formula  symmetry  case  measured  functional  remark  result
cubic rubidium monoxide  Fm3̄m  same cell size and shape as K₂O  -  LDA  -  B0 74 GPa
CoOF  P41212  -  -  HSE06  not the ground state; doubtful  theoretical energy band gap 0.54 eV
ZrPt3Se6Te2  P3m1  -  -  r2SCAN+D3(BJ)  -  average DOS within approximately ±0.4 eV of the Fermi level 0.274 states/eV per atom
orthorhombic W₃MoS₈  Imm2  biaxially strained by -3% in the (010) plane  -  r2SCAN+D3(BJ)  doubtful  CBM effective mass 0.49 m₀
C2Cl4N3P  Cmcm  -1.5% biaxial strain in the (010) plane  -  HSE06+D3  -  unit-cell parameter a 7.180 angstrom; lattice parameter b 12.99 angstrom; c lattice constant 8.635 angstrom; calculated density 1.969 g/cm^3; mean nearest-neighbor separation 1.552 angstrom; shortest C nearest-neighbour distance 1.306 angstrom
orthorhombic IrTeBr  Pmmn  -  -  rVV10  -  lowest ω_opt(Γ) (< 0 if imaginary) 52.68 cm-1
cubic MgMo₅Se₈  F4̄3m  -  -  B1WC  -  mean atomic volume 20.9 Å³/atom
GdAgSe2  I41md  -  -  r²SCAN  -  net spin moment 1.75 Bohr magnetons per atom
tetragonal CeCoGeH  P4/nmm  biaxially strained by -2.4% in the (110) plane  -  r²SCAN  -  theoretical energy band gap 0.00 eV
cubic Cr₃In  Pm3̄n  -  -  GGA-PBEsol  -  E_f 0.40 eV atom⁻¹
kawazulite (Bi₂Te₂Se)  -  ε = +4.5% along [112̄0], all other strain components zero  unstrained Bi2Te2Se (R-3m): band gap 0.3 eV  PBE0  -  theoretical energy band gap 1.06 eV
Ni2CuAl6  Immm  -  -  MACE-MPA-0 (machine-learned potential)  -  B0 104 GPa
cubic Rb₂CoF₆  Fm3̄m  uniaxial strain ∥ [001]: -3.6%  -  MACE-MPA-0 (machine-learned potential)  -  strain energy 2.237 meV atom⁻¹; σ (uniaxial, tension positive) -0.942 GPa
rhombohedral RbBrI₆  R3̄m  -  -  r²SCAN  -  threshold energy for strong absorption (10 per micrometer) 1.762 eV; R at 589 nm 21.27 %; n(193 nm) 1.730; extinction coefficient at 193 nm 0.455
trigonal KNiO₆I  P312  -  -  LDA+U  -  mean atomic volume 13.8 Å³/atom
rhombohedral Ga₂SeS  R3m  biaxially strained by +2% in the (0001) plane  -  r2SCAN+D3(BJ)  -  CBM effective mass 0.18 m₀
TiAgCoCu  Pmmm  -  -  LDA  doubtful: it includes the strain energy of another functional's geometry  E_f 0.01 eV atom⁻¹
orthorhombic Ga₄BPAs₄  Imm2  -  -  GW (G0W0 from r2SCAN)  -  theoretical minimum vertical band gap 0.929 eV
tetragonal Ta₂W₂Cu  I4/mmm  -  -  HSE06  -  theoretical energy band gap 0.00 eV
tetragonal CuTlS₂  P4̄m2  -  -  WC  -  GH 20.32 GPa; Young's modulus E in the Hill approximation 55.10 GPa; elastic stiffness coefficient c11 100.7 GPa; elastic stiffness coefficient c12 36.68 GPa; elastic stiffness coefficient c13 55.13 GPa; elastic stiffness coefficient c33 78.15 GPa
tetragonal K₂Na₂PoSe  P4/nmm  -  -  GGA-PBEsol  -  E_f -0.95 eV atom⁻¹
monoclinic Li₂HgSnS₂Te₂  C2  shear strain of +1.8% between the [010] and [001] directions  -  HSE06  -  mean nearest-neighbor separation 2.545 angstrom; shortest Li nearest-neighbour distance 2.424 angstrom; longest Li–neighbour distance in the first coordination sphere 2.789 angstrom
tetragonal Nb₂Co₂GaBi  I4̄2d  -  -  LDA  doubtful  CBM effective mass 0.25 m₀
Cu3Au-type Pd₃Sn  -  biaxially strained by -3% in the (001) plane  -  vdW-DF-C09  -  strain energy 21.30 meV atom⁻¹; average in-plane normal stress (+ tensile, − compressive) -7.866 GPa
ZrVMo2N4  P3m1  -  -  PET-MAD-S 1.6 (machine-learned potential)  without LO-TO splitting  highest Γ-point phonon frequency 570 cm-1
monoclinic CuHgTlTe₃  Cm  same cell size and shape as CuHgInTe₃  -  GGA-PBEsol  -  B0 50 GPa
tetragonal Sr₃Ga  P4/mmm  -  -  LDA  -  E_f -0.20 eV atom⁻¹
Ti3VPt2Si3  P3m1  -  -  MACE-MPA-0 (machine-learned potential)  -  lowest ω_opt(Γ) (< 0 if imaginary) 35.91 cm-1
MgCdSi2As4  I-4  -  -  r2SCANh  -  theoretical energy band gap 2.04 eV
Sc4AsSe3  Cmmm  +3% uniaxial strain along [010], other dimensions held  -  GGA-PBEsol  -  theoretical energy band gap 0.00 eV
tetragonal W₂NbAl₅  I4/mmm  -  -  LDA  -  mean atomic volume 15.1 Å³/atom
trigonal Cs₂CeBr₆  P3̄m1  same cell size and shape as Cs₂CeCl₆  -  r²SCAN  -  GH 12.57 GPa; Young's modulus E in the Hill approximation 33.09 GPa; elastic stiffness coefficient c11 48.53 GPa; elastic stiffness coefficient c12 22.05 GPa; elastic stiffness coefficient c13 19.95 GPa